{"compound": "NbMoSe4", "space_group": "Cm", "method": "r2SCAN+D3(BJ)", "mean distance from Se to its 3 nearest neighbours [Å]": 2.560}
{"compound": "Mo1 Re1 S2 Se2", "space_group": "Cm, monoclinic", "method": "PBE+D3(BJ)", "mean distance from Se to its 3 nearest neighbours [Å]": 2.542}
{"compound": "Hf1 S1 Se1", "space_group": "C2/m, monoclinic", "method": "r2SCAN+D3(BJ)", "mean distance from Se to its 3 nearest neighbours [Å]": 2.654}
{"compound": "Hf1 Se2 Te2 Zr1", "space_group": "Pm, monoclinic", "method": "PBE+D3(BJ)", "mean distance from Se to its 3 nearest neighbours [Å]": 2.666}